Task: estimate the optB88-vdW result for Sn substituting for Si in MgLaPdSi2 (I-4m2) (1 in 10) (remark: doubtful: it includes the strain energy of another functional's geometry).
Answer: substitutional energy 0.5 eV

Q: What does PET-MAD-S 1.6 (machine-learned potential) give for substitutional Be on the Mg site (Be$_\text{Mg}$) in MgHg$_2$Zn$_2$Se$_5$ (I-4m2) (1 of 5 replaced)?
A: The substitutional energy is 1.1 eV.

Q: What does PBEsol give for substitutional Au on the Ta site (Au$_\text{Ta}$) in orthorhombic LaTaO$_4$ (1 of 4 replaced)?
A: The substitutional energy is 11.1 eV.

Q: What does r2SCAN give for substitutional Sc on the Hf site (Sc$_\text{Hf}$) in HfPt$_2$Ni (P4/mmm) (1 of 8 replaced)?
A: The substitutional energy is -0.4 eV.

Q: What does MACE-MPA-0 (machine-learned potential) give for substitutional Sn on the Al site (Sn$_\text{Al}$) in Y$_3$AlN (Pm-3m) (1 of 8 replaced)?
A: The substitutional energy is -0.8 eV.

Q: What does LDA give for substitutional Hf on the Ti site (Hf$_\text{Ti}$) (next to 4 Pt, 4 Ti and 4 Zn) in Ti$_3$Pt$_2$Zn (Pmma) (1 of 12 replaced) (remark: doubtful: it includes the strain energy of another functional's geometry)?
A: The substitutional energy is 0.2 eV.

Task: estimate the r²SCAN+rVV10 result for substitutional Hf on the Ti site (Hf$_\text{Ti}$) in TiClI$_2$ (Ama2) (1 of 8 replaced) (remark: doubtful: the cells may differ in a second way, such as a distortion that only some of them made, so their differences needn't come from the stated change).
Answer: substitutional energy -1.0 eV

Task: estimate the PBEsol result for substitutional Au on the Ni site (Au$_\text{Ni}$) in HfNiSi$_2$ (P4/nmm) (1 of 8 replaced).
Answer: substitutional energy 1.5 eV

Task: estimate the PBEsol result for substitutional Rb on the Ba site (Rb$_\text{Ba}$) (7-fold site) in Ba$_2$MgAs$_2$ (Cmc2$_1$) (1 of 12 replaced).
Answer: substitutional energy 2.3 eV

Q: What does optPBE-vdW give for Cl substituting for O in HfZr3O (R-3m) (1 in 7) (remark: doubtful: it includes the strain energy of another functional's geometry)?
A: The substitutional energy is 4.7 eV.

Task: estimate the LDA result for O substituting for N (next to 2 Al, 1 In, 1 Sc and 2 Y) in YScAlInN4 (Cm) (1 in 16) (remark: doubtful: it includes the strain energy of another functional's geometry).
Answer: substitutional energy -2.2 eV

Q: What does optB88-vdW give for substitutional La on the Ba site (La$_\text{Ba}$) in LiBaP (P-6m2) (1 of 8 replaced) (remark: doubtful: it includes the strain energy of another functional's geometry)?
A: The substitutional energy is 0.2 eV.

Task: estimate the PET-OMat-S (machine-learned potential) result for substitutional Hg on the In site (Hg$_\text{In}$) (site 1 of 4) in In$_4$Al$_3$PAs$_6$ (R3m) (1 of 12 replaced).
Answer: substitutional energy 1.1 eV

Q: What does LDA give for substitutional Ta on the Ti site (Ta$_\text{Ti}$) in TiNi$_4$Cu$_3$ (Fmmm) (1 of 4 replaced) (remark: doubtful: it includes the strain energy of another functional's geometry)?
A: The substitutional energy is 0.5 eV.

Q: What does MACE-MPA-0 (machine-learned potential) give for Al substituting for Ge in FeGaGe (Fddd) (1 in 12)?
A: The substitutional energy is -0.5 eV.

Q: What does SOGGA11 give for Rh substituting for Ge in GeS2 (P42/nmc) (1 in 8) (remark: doubtful: it includes the strain energy of another functional's geometry)?
A: The substitutional energy is 2.3 eV.

Q: What does r²SCAN+rVV10 give for substitutional Si on the Ga site (Si$_\text{Ga}$) (site 1 of 2) in ordered Ga$_{0.75}$Al$_{0.25}$P (C222$_1$) (1 of 12 replaced) (remark: doubtful: it includes the strain energy of another functional's geometry)?
A: The substitutional energy is 1.7 eV.

Task: estimate the PBEsol result for Sn substituting for Al (site 3 of 4) in Ca3YAl8 (P3m1) (1 in 24).
Answer: substitutional energy -0.2 eV

Q: What does r²SCAN+D3(BJ) give for Bi substituting for Si (3-fold site) in Ba2Si (P31m) (1 in 9)?
A: The substitutional energy is -1.6 eV.

Q: What does PBEsol give for substitutional Pd on the Ni site (Pd$_\text{Ni}$) in CoPt$_9$Ni$_2$ (P4/mmm) (1 of 8 replaced)?
A: The substitutional energy is 0.2 eV.

Task: estimate the r²SCAN+SOC result for Pb substituting for Bi in Ni2In2Bi (P3m1) (1 in 6) (remark: doubtful: it includes the strain energy of another functional's geometry).
Answer: substitutional energy -0.3 eV

Task: estimate the GAM result for In substituting for Ga in Y2Co4GaGe3 (P-4m2) (1 in 4) (remark: doubtful: it includes the strain energy of another functional's geometry).
Answer: substitutional energy 1.3 eV

Task: estimate the PET-OMAD-S (machine-learned potential) result for substitutional Nb on the Ti site (Nb$_\text{Ti}$) in cubic Laves phase TiCo$_2$ (1 of 8 replaced).
Answer: substitutional energy 0.4 eV

Q: What does PBEsol give for substitutional Fe on the Ni site (Fe$_\text{Ni}$) in LaIr$_3$Ni$_2$ (P6/mmm) (1 of 12 replaced)?
A: The substitutional energy is 0.4 eV.

Q: What does r2SCAN give for substitutional Al on the In site (Al$_\text{In}$) (site 1 of 4) in In$_4$GaP$_2$Sb$_3$ (P1) (1 of 16 replaced)?
A: The substitutional energy is -0.3 eV.

Task: estimate the r2SCAN result for substitutional K on the Sr site (K$_\text{Sr}$) in SrSnO$_3$ (Imma) (1 of 6 replaced).
Answer: substitutional energy 5.0 eV

Q: What does BLYP+D3(BJ) give for substitutional Te on the P site (Te$_\text{P}$) in ordered InP$_{0.4}$As$_{0.6}$ (C2) (1 of 6 replaced) (remark: doubtful: it includes the strain energy of another functional's geometry)?
A: The substitutional energy is 0.6 eV.

Task: estimate the vdW-DF-C09 result for substitutional Ag on the Sn site (Ag$_\text{Sn}$) in ilmenite ZnSnO$_3$ (1 of 8 replaced) (remark: doubtful: it includes the strain energy of another functional's geometry).
Answer: substitutional energy 5.9 eV

Task: estimate the AM05 result for substitutional vanadium on the Pt site in B20 PtAl (P2$_1$3) (1 of 16 replaced) (remark: doubtful: it includes the strain energy of another functional's geometry).
Answer: substitutional energy 2.5 eV

Task: estimate the r²SCAN+SOC result for substitutional La on the Y site (La$_\text{Y}$) in Mg$_3$Y$_3$CuSi$_2$ (P-62m) (1 of 9 replaced) (remark: doubtful: it includes the strain energy of another functional's geometry).
Answer: substitutional energy 0.3 eV

Task: estimate the HSE06 result for substitutional Pb on the Ag site (Pb$_\text{Ag}$) (site 1 of 2) in Ag$_2$CuAsS$_4$ (I-4) (1 of 8 replaced) (remark: doubtful: it includes the strain energy of another functional's geometry).
Answer: substitutional energy 1.3 eV

Task: estimate the PBEsol result for substitutional Fe on the Nb site (Fe$_\text{Nb}$) in B1 NbC (1 of 27 replaced) (remark: doubtful).
Answer: substitutional energy 3.2 eV